{"compound": "SiMe(NMe2)3 adsorbed on bare Cu(111)", "system": "molecular adsorption, coverage 1.14 nm⁻²", "method": "rev-vdW-DF2", "shortest N-Cu bond length between adsorbate and surface [Å]": 2.41}